rhombohedral B7NSb6 [R3] by LDA => volume 15 Å³/atom
half-Heusler ErPtBi, (001) in-plane biaxial strain of +1% by CHGNet 0.3.0 (machine-learned potential) => volume 25 Å³/atom